First-principles data

In experiments on bulk In2O3 (corundum (α), R-3c), the optical gap is 3.7 eV. We ran DFT (LDA) on a (11-20)-oriented rhombohedral indium(III) oxide surface (thickness t = 11.0 Å) and found that its theoretical band gap is 0.6 eV. When a S atom occupying a Te lattice site (STe) (site 1 of 2) in rhombohedral Bi3Y8SbTe4 in R-3m (1 in every 8 substituted) is calculated with DFT-PBEsol, the ΔE_sub is -0.8 eV. When Ti substituting for Cr in CrVMoO7 in P-1 (1 in 4) is calculated with DFT-HSE06, the cell parameter a is 5.536 Å, the unit cell dimension b is 6.672 Å, the length of lattice vector c is 7.859 Å, the mean dopant–neighbour distance over the 6 closest atoms is 1.964 Å and the volume change per atom is 1.153 %. When a Li atom occupying a Mg lattice site (LiMg) in monoclinic CuMgCa in P2_1/c (1 in every 8 substituted) is calculated with optB88-vdW, the average DOS within approximately ±0.4 eV of the Fermi level is 0.560 states/eV per atom. When a Ge atom occupying a Mo lattice site (GeMo) in molybdenum(VI) oxide-II in P2_1/m (1 in every 8 substituted) is calculated with DFT (LDA), the net spin magnetic moment per cell is 2 μ_B and the maximum local spin moment is 1.103 μ_B. When a (010)-oriented orthorhombic ZnCd2SeTe2 surface in Cmc2_1 (thickness t = 3.8 Å) is calculated with PET-MAD-S 1.6+D3(BJ) (machine-learned potential), the surface formation energy is 0.3 J/m^2. We ran HSEsol on a (10-11)-oriented hexagonal Cu2Hf surface in P6/mmm (thickness t = 11.2 Å) and found that its theoretical band gap is 0.0 eV. When a (11-20)-oriented rhombohedral BiLaCa2O6 surface in R-3 (thickness t = 12.0 Å) is calculated with SOGGA, the E_vac − E_CBM is 3.7 eV. When tetragonal PtRu2Ti3 in P4/mmm is calculated with MACE-MPA-0 (machine-learned potential), the V/N is 15 Å³/atom. When a neutral Sc-on-In antisite (site 3 of 4) in ScIn7N8 in C2/m (32-atom cell, from the pure elements) is calculated with r2SCAN+D3(BJ)-ATM, the defect formation energy is -4.2 eV. When the (110) surface of PdNiSb in F-43m (10.4 Å film) is calculated with HISS, the average DOS within approximately ±0.2 eV of the Fermi level is 0.415 states/eV per atom. When a (100)-oriented orthorhombic AlPt2 surface in Pnma (thickness t = 10.8 Å) is calculated with DFT-PBEsol, the average DOS within approximately ±0.2 eV of the Fermi level is 0.407 states/eV per atom. We ran DFT-r2SCAN on an isolated sheet of P2WO8 and found that its cell parameter a is 5.136 Å and its thickness excluding van der Waals radii is 6.438 Å. When orthorhombic IrYLa2O7 in Ama2 is calculated with SevenNet-0 (machine-learned potential), the formation energy from the elements is -2.7 eV per atom. We ran DFT-r2SCAN on orthorhombic Ga2InTlPd8Nb4 in Fmmm and found that its average DOS within approximately ±0.4 eV of the Fermi level is 0.630 states/eV per atom and its alloy formation enthalpy from the Pmmm parent compounds Nb2Pd4InGa and Nb2Pd4TlGa is 1.657 meV atom⁻¹. We ran DFT-r2SCAN on a vanadium atom occupying a Nb lattice site (site 1 of 2) in monoclinic Nb6C5 (1 in every 18 substituted) and found that its ΔE_sub is 0.5 eV.